First-principles data

Q: What does PBEsol with a finer k-mesh on r2SCAN+rVV10 geometries give for the short-circuited Ru(0001)/Pca2_1-HfO2(111)/Ru(0001) heterostructure (6 cation planes thick, hcp Ru strained to fit the film, abrupt single-domain model, polarization counted from cubic fluorite, with 1/2 O removed and 1/2 F added for each outermost cation at its top interface, at the bottom electrode) (remark: the same calculation in r2SCAN+rVV10 missed its lab check; includes any change in the interface's bonding)?
A: The n-type Schottky barrier for P away from the electrode relative to P toward it is -0.24 eV.